crystal  space group  system  functional  remark  result
GeSe₂ with an amorphous structure  -  one Cl2 molecule, at one cell's lowest site, centred 3.14 Å from the nearest atom of the undisturbed glass, closest contact Cl to Se 2.93 Å  rev-vdW-DF2 on r2SCAN+rVV10 geometries  not checked against measurements; a learned potential made the glass; for the intact gas, which may also react with the glass  solution energy (from the free gas, negative if bound) -0.78 eV
monoclinic zirconium oxide  -  Zr-site Os, charge +2, spin 1, about C1 symmetry, nucleus: O with 1 Os at 2.01 Å and 3 Zr at 2.21 to 2.35 Å, 2.01 Å from the atom with the most spin  PBEsol on HSE06 geometries  -  isotropic ¹⁷O hyperfine coupling a -2.02 MHz; axial ¹⁷O hyperfine coupling b (A∥ = a + 2b) -4.29 MHz; quadrupole coupling eQVzz/h of ¹⁷O -5.15 MHz; net spin on the atom (in its Voronoi cell) 0.083 electrons
O vacancy defect near the interface of an amorphous SiO₂ film with a β-Ga₂O₃(2̄01) substrate  -  0.4 Å into the amorphous SiO2 from interface 1, total charge +2, reaction: H in the O vacancy + H on a nearby anion → the vacancy + H2  HISS + transition-state theory with a kT/h prefactor  one path at one site in one model; an end point may not be fully relaxed; more than one step, with one saddle converged; the products have a lower arrangement; not checked against measurements  log10 of the zero-point-corrected reverse rate per second (at 125 °C) -3.8; log10 of the zero-point-corrected reverse rate per second (at 400 °C) 3.3
amorphous indium gallium zinc oxide with an atomic ratio of In:Ga:Zn = 3:2:1  -  O atom (bonded to 1 In and 2 Ga at 1.82 to 2.10 Å), defect-free, quenched sample 4  HSE06 on r2SCAN geometries  such values missed their lab check; a learned potential made the glass  quadrupole coupling C_Q of ¹⁷O 4.94 MHz
bare (110)-oriented tantalum surface  -  N atom (in C6H14NSi; bonded to 2 C and Si) of reacted SiH3(NiPr2) (split into C6H14NSi (on Ta) and 3 × H (on Ta)), coverage 0.81 per nm²  PBEsol ΔSCF on r2SCAN+rVV10 geometries  its lab check passed, but had no case like this; other products may be lower  core-level N 1s binding energy (from the Fermi level, calibrated to one measured line) 397.71 eV
Mo₃Al  Pm3̄n, cubic  Sc in solid solution, rich limits set by the pure elements or spontaneous vacancies, ignoring other compounds  PBEsol on r2SCAN geometries  the same calculation in r2SCAN missed its lab check; this route is in doubt  equilibrium activation energy of diffusion by Mo vacancies, from its most stable site (Mo-rich) 6.54 eV; equilibrium activation energy of diffusion by Mo vacancies, from its most stable site (Al-rich) 6.22 eV
CH₂CH₂OH adsorbed on Mo(110) already carrying 4.5 N(CH₃)₂ adsorbates per square nanometre  -  1.12 nm² cell  optB88-vdW//rev-vdW-DF2  the same calculation in rev-vdW-DF2 missed its lab check on clean surfaces; the layer rearranges into a higher form than its reference, and a lower one may exist  formation energy (against CH4(g), H2O(g) and H2(g)) 1.84 eV; change in adsorption energy from the clean surface (positive if weaker) 0.95 eV
otherwise H-covered Si(110)  -  band of the Si-H stretch of SiH bonded to three Si (2 modes per cell) beside the reacting site before the step PH3(g) → PH2* + H* (at two bonded surface atoms (bare Ge and bare Ge)), 1.3 nm² cell  r2SCAN+rVV10  -  mean length of the stretching bonds 1.496 Å; Cartesian force constant between the bond's two atoms (along the bond) 15.7 eV/Å²
Al3Ti  I4/mmm  randomly placed Ti atoms on Al sites, D022 structure, 12.0 per 100 lattice sites, or 16% of the Al sites, begun with parallel moments, atoms at rest, averaged over directions  LDA + Kubo-Greenwood on PBEsol geometries  from only two cells; relaxed without spin  residual resistivity of one spin channel alone (spin parallel to the starting moments) 350 μΩ cm; residual resistivity of one spin channel alone (spin antiparallel to the starting moments) 350 μΩ cm
amorphous HfO₂ with 6.7 F atoms/nm²  -  C atom (bonded to 3 H and N; one of 6 alike) of intact adsorbed HfCp(NMe2)3, coverage 0.84 per nm²  PBEsol ΔSCF on r2SCAN+rVV10 geometries  its lab check passed, but had no case like this; one small patch, and a learned potential made the glass; the surface is metastable, as it has a lower form  core-level C 1s binding energy (from the vacuum level of the adsorbate-free surface, calibrated to one measured line) 291.02 eV
CH₄/fluorinated rutile-GeO₂(110) (F_t 5.6 nm⁻², F_br 5.6 nm⁻²)  -  coverage 0.93 per nm², intact  ωB97M-V//r2SCAN+rVV10  not checked against measurements; depends on the slab's thickness  adsorption energy (negative if bound) -0.16 eV
O on N's site with added H near the interface of Al2O3 on Al0.25Ga0.75N(0001)  -  3.6 Å into the Al0.25Ga0.75N from interface 1, the Ga face, (0001), of Al0.25Ga0.75N against Al2O3  HSE06  one site in one model; the passivant doesn't stay bonded at the defect  net spin moment (charge state +1) 1 μB; largest Hirshfeld spin of one atom, on H (charge state +1) 0.34 μB
m-phase HfO₂(001) on an amorphous SiO₂ layer  -  O atom (bonded to 2 Si at 1.62 to 1.66 Å with an angle of 118°; 5.2 Å from the defect's centre; 1.2 Å into the amorphous SiO2 from the interface) at an O vacancy (charge -1; spin moment 1 μB; 2.5 Å into the monoclinic HfO2 from the interface) in a stack  HSE06 ΔSCF  atoms' shifts narrowly missed their lab check; one small model of the interface; the mean of any spin-split line  core-level O 1s binding-energy shift (relative to the same atom without the defect) -0.27 eV
ordered In₀.₂₅Al₀.₇₅As  P4̄3m, cubic  As-site P, an ordered alloy, with the pure elements as reservoirs  HSE06  not checked against measurements  formation energy with Fermi level in mid gap -0.13 eV; most stable charge with Fermi level in mid gap 0.00 e; formation energy with Fermi level at valence band top (charge 0) -0.13 eV
gallium mononitride  -  pair made of Ga-site Be and N-site P, in its lowest form at each charge  HSE06  not checked against measurements  transition level above the valence band top at a hydrostatic volume change of -1.5% (+1/0) 0.805 eV; transition level above the valence band top at a hydrostatic volume change of +1.5% (+1/0) 0.846 eV; transition level above the valence band top at -2% biaxial strain in the (001) plane (+1/0) 0.841 eV; transition level above the valence band top at +2% biaxial strain in the (001) plane (+1/0) 0.716 eV; transition level above the valence band top at -1% strain under uniaxial stress along [100] in the most favourable orientation (+1/0) 0.896 eV; transition level above the valence band top at +1% strain under uniaxial stress along [100] in the most favourable orientation (+1/0) 0.889 eV
InGaZnO4  P2/m  Tc on Ga's site, Ga and Zn ordered in rows, charge 0, spin 2, about Cs symmetry, nucleus: O with 1 Ga at 1.84 Å, 1 Zn at 1.99 Å and 1 Tc at 2.03 Å, 2.03 Å from the atom with the most spin, mean of 2 alike  HSE06  -  principal ¹⁷O hyperfine value (smallest in size) -6.99 MHz; principal ¹⁷O hyperfine value (middle in size) -9.99 MHz; principal ¹⁷O hyperfine value (largest in size) -10.7 MHz; core-polarization part of the isotropic ¹⁷O hyperfine coupling 3.17 MHz